crystal  space group  system  functional  remark  E_vac − E_VBM [eV]
RbHg₂Cd₂As₃  Pmmm  (001) facet  r2SCAN+rVV10  -  2.24
Sc₂GeSb₂S₈  C2/m  (001) facet  r2SCAN+rVV10  -  5.29
ZnGaAlAs₂Se  P3m1  (11-20) facet  r2SCAN  -  5.58
ramsdellite MnO₂  -  (100) facet  r2SCAN+U  -  7.45
NO₂  P-1  (100) facet  r2SCAN+rVV10  -  6.66
Na₂BeSiO₄  I-4  (100) facet  r2SCAN  -  5.09
ZnMn₄O₅  I4/m  (001) facet  r2SCAN+U  -  4.30
BaSO₄  P4₂/mcm  (102) facet  r2SCAN  -  6.62
ordered Mg₀.₂₅Zn₀.₇₅O  I-42m  (102) facet  r2SCAN  -  5.94
Ba₄BiFe₅O₁₃  P6₃mc  (11-20) facet  r2SCAN  -  4.61
Ca₃TbAlTi₃O₁₂  Pc  (010) facet  r2SCAN  4f levels left out  6.36
Cu₂SiS₃  Cmc2₁  (100) facet  r2SCAN  -  5.27
NaCuTe  F-43m  (100) facet  r2SCAN+rVV10  -  3.22
CsZr3F13  R-3m  (0001) surface  r2SCAN+rVV10  -  8.75
La₂CuAlO₆  R32  (01-18) facet  r2SCAN  -  6.05
NaCrP2S6  P21/c  (100) surface  r2SCAN  -  6.49